DFT results

We ran RPBE on interstitial O at the asymmetric 52.2° grain boundary (3 -4 0)/(2 -11 10) (Σ75) in CsCl-type RuAl (site ranked 41 of 127 from the most stable by a learned potential, 0.75 solute atoms per nm²) (remark: not checked against measurements) and found that its E(segregated) − E(most stable site in bulk RuAl) is -0.47 eV.